Simulation summary

| Compound | Symmetry | Case | Method | Result |
|---|---|---|---|---|
| (100)-oriented InBa2O3Cl surface | P4/nmm | 8.4 Å thick film | HSE06 hybrid DFT | E_vac − E_VBM 5.51 eV |
| AlCo2Si2 | P-3m1 | Mg dopant on a Si site, 16.7% Mg doping | N12 | DOS near E_F (about ±0.4 eV) 0.537 states/eV per atom |
| (10-11)-oriented Mo4W8V surface | R-3m | 3.8 Å thick film | GAM | DOS near E_F (about ±0.2 eV) 1.196 states/eV per atom |
| Al3B5N5P3 | Cm | - | r²SCAN+D3(BJ)-ATM | calculated widest gap in the density of states around E_F 0.991 eV; calculated E_LUMO − E_HOMO 0.991 eV |